Within r2SCAN on HSE06 geometries, Cl on O's site next to a vacancy of O in monoclinic ZrO2 in P21/c (charge +2, spin 1/2, on the O site with 3 Zr at a mean 2.09 Å and the O site with 3 Zr at a mean 2.09 Å, about C1 symmetry, nucleus: Cl with 4 Zr at 2.43 to 3.01 Å and 4 O at 2.70 to 2.77 Å, part of the defect, 3.88 Å from the atom with the most spin) is found to have a C_Q(³⁵Cl) of 13.4 MHz and a spin density integrated over the atom's Voronoi cell of 0.074 electrons.
Within r2SCAN on HSE06 geometries, the N(O)–Cl(O) complex in α-alumina (charge +1, spin 1/2, about C1 symmetry, nucleus: Cl with 4 Al at 2.15 to 2.32 Å, part of the defect, 2.61 Å from the atom with the most spin) is found to have a C_Q(³⁵Cl) of 13.5 MHz and a spin density integrated over the atom's Voronoi cell of 0.056 electrons.
The Ga(Si)–Cl(C) complex in 4H-silicon carbide (4H polytype, charge +1, spin 1/2, on the hexagonal site of C and the hexagonal site of Si, about Cs symmetry, nucleus: Cl with 3 Si at 2.22 to 2.47 Å and 1 Ga at 2.36 Å, part of the defect, 2.47 Å from the atom with the most spin) was studied in DD-PBE0 on HSE06 geometries (remark: the sign means little, as η is near 1), where its C_Q(³⁵Cl) equals 13.1 MHz.